Calculated properties

Crystal; Space group; Case; Functional; Remark; Isotropic ¹¹B hyperfine coupling a [MHz]; Axial ¹¹B hyperfine coupling b (A∥ = a + 2b) [MHz]; Quadrupole coupling eQVzz/h of ¹¹B [MHz]; Net spin on the atom (in its Voronoi cell) [electrons]
BN; F-43m; C on B's site next to Mg on B's site, charge -1, spin 1/2, about C1 symmetry, nucleus: B with 4 N at 1.54 to 1.59 Å, 2.55 Å from the atom with the most spin; PBEsol on HSE06 geometries; this charge is never the stable one; 10.2; 1.77; 0.28; 0.019